formula & symmetry & case & theory & length of the most stretched In–Sb bond at 25% tensile strain [angstrom] \\
\hline
InSb & F-43m & in tension along [110], other stresses relaxed & r2SCAN & 3.073 \\